* Ga3AlAs4 [Cm]: PBEsol calculated density 4.899 g/cc, average nearest-neighbor distance 2.449 angstrom, lattice parameter a 14.86 angstrom, b lattice parameter 3.994 angstrom, cell length c 6.913 angstrom, β angle of the conventional unit cell 117.7 deg
* rock-salt lithium chloride, under biaxial strain of +2.4% in the (110) plane: PBEsol calculated density 2.097 g/cc, average nearest-neighbor distance 2.546 angstrom, minimum first-shell distance around Li 2.546 angstrom, d_max from Li to its first coordination shell 2.591 angstrom, strain perpendicular to the (110) plane -1.214 % [lab value: unstrained LiCl (rock-salt, Fm-3m): density 2.068 g/cm³ (298 K)]